Calculated properties

fluorine impurity at the CSL Σ5 (310)[001] symmetric tilt boundary in fcc rhodium, one solute atom per 0.91 nm² by r2SCAN (remark: not checked against measurements) => free-surface segregation energy, ΔE$_{seg}$^FS, relative to substitutional solute in bulk Rh, for the lowest-energy site on either fracture surface (negative = segregation favored) -4.18 eV